According to PBEsol, Ca₂MgIn₃Zn₈ in P4̄m2 (remark: doubtful: the cell and its end members may not have kept one structure) has an energy of mixing ΔE_mix (reference states: CaMg₂Zn₄ and CaIn₂Zn₄, both in space group I4/mmm) of -19.04 meV/atom.